Computed values

Crystal, Case, Method, Result
cassiterite (SnO2), "Ca(Sn) center, charge state 0, spin S = 1, roughly C2v local symmetry", DD-PBE0 on HSE06 geometries, net spin on all the Ca atoms -0.01 electrons; net spin on all the O atoms 2.04 electrons; net spin on all the Sn atoms -0.03 electrons
wurtzite GaN, "(Cd(Ga) + Ca(Ga)) complex, Q = -1, S = 1/2, point group ~Cs", PBEsol on HSE06 geometries, net spin on all the Ca atoms 0.03 electrons; net spin on all the Cd atoms 0.03 electrons; net spin on all the Ga atoms 0.00 electrons; net spin on all the N atoms 0.94 electrons